DFT results

a-InGaZnO4 at a low density of 5.24 g/cm³, O atom (bonded to 1 In, 1 Ga and 1 Zn; 3.26 Å from the defect) at an O vacancy (charge 0; the missing O was bonded to 1 In, 1 Ga and 2 Zn; nearest metals Ga at 1.5 Å, In at 1.9 Å, Zn at 2.4 Å, Zn at 2.5 Å and Zn at 3.6 Å) by r²SCAN (remark: not checked against measurements; a learned potential made the glass; with the core hole its sign may differ) → initial-state O 1s core-level shift (CLS) from the mean O binding energy in the defect-free film -0.17 eV, initial-state O 1s core-level binding energy shift relative to the same atom in the defect-free structure 0.00 eV